{"compound": "gaseous SnHEt", "system": "name: ethylhydridotin", "method": "binary-encounter-Bethe (BEB) theory on Hartree-Fock orbitals with an ωB97M-V threshold", "remark": "this method missed its lab check", "maximum total electron-impact ionization cross section [Å²]": 10.8}